DFT results

According to r²SCAN on HSE06 geometries, B on Mg's site in MgO [Fm-3m] (charge 0, spin 1/2, about C3v symmetry, nucleus: Mg with 6 O at 2.05 to 2.38 Å, 3.89 Å from the atom with the most spin, mean of 3 alike) (remark: the isotropic part lacks core polarization) has an isotropic ²⁵Mg hyperfine coupling a of -3.13 MHz and an axial ²⁵Mg hyperfine coupling b (A∥ = a + 2b) of -0.18 MHz.